Task: estimate the r²SCAN result for Sr2PtZn3Al4 (P-4m2).
Answer: compression modulus 66 GPa

Q: What does r²SCAN+rVV10 give for AuIBr<sub>3</sub> (P1)?
A: The average volume per atom is 32.6 Å^3/atom.

Task: estimate the r²SCAN result for SrGe<sub>2</sub>B<sub>2</sub>O<sub>8</sub> (Pnma).
Answer: EFG V<sub>zz</sub> (Sr) 3.10 ×10²¹ V/m², Sr quadrupolar asymmetry parameter η<sub>Q</sub> 0.51, abs(C<sub>Q</sub>) for Sr 22.8 MHz, highest NQR transition frequency for Sr 3.72 MHz, EFG V<sub>zz</sub> (Ge) -2.62 ×10²¹ V/m² and Ge quadrupolar asymmetry parameter η<sub>Q</sub> 0.89

Task: estimate the r²SCAN result for Mg<sub>2</sub>YBa (P4/mmm).
Answer: formation energy -0.05 eV atom⁻¹